GGA-PBEsol gives a (100)-oriented Cd2HgTe3 surface (Pmn2_1) (4.6 Å thick film) a γ_surf of 0.20 J m⁻². r2SCAN+rVV10 predicts that the neutral Sc vacancy (VSc) in ScAuO3 (Cmmm) (cell size N_atoms = 30) has a total spin magnetic moment of the cell of 3 μB and a largest atomic spin magnetic moment of 0.459 μB. GGA-PBEsol predicts that La2AlInO2 (P4mm) has a volume of 22.4 Å3/atom. r2SCAN+D3(BJ) gives the (110) surface of MgYPd2 (P4/mmm) (4.8 Å film) a γ_surf of 1.30 J m⁻². WC predicts that LaCeIr2Ga6 (Amm2) has a density of states within about 0.4 eV of the Fermi energy of 1.258 states/eV per atom. PET-OMAD-S (machine-learned potential) predicts that CaMg3 (P63/mmc) has a volume of 26.0 Å3/atom. r2SCAN+SOC gives SrPd2As4 (I4/mmm) an E_form of -0.50 eV per atom. r2SCAN+rVV10 predicts that a (100)-oriented In5AsSb4 surface (Imm2) (9.1 Å thick film) has an electron affinity (EA) of 3.81 eV. MACE-MPA-0 (machine-learned potential) gives HfCrAs (P-62m) (remark: doubtful: it relaxed to a cell whose proportions differ from the given one's by over 8%) a volume of 15.8 Å3/atom. r²SCAN predicts that a (110)-oriented Au8Ag3Ga2 surface (Cmmm) (20.9 Å thick film) has an average nearest-neighbor distance ⟨dNN⟩ of 2.658 Å, a separation of the film's two opposite outermost atomic planes of 19.20 Å and a shortest interatomic distance of 2.489 Å. r²SCAN gives a (010)-oriented La2PtAs surface (Cmcm) (11.8 Å thick film) a γ_surf of 0.60 J m⁻². PET-OMAD-S (machine-learned potential) predicts that the neutral Cs vacancy (VCs) in Cs2NbBr2I4 (I4/mmm) (36-atom cell, chemical potentials of the pure elements) has a defect formation energy of 2.79 eV.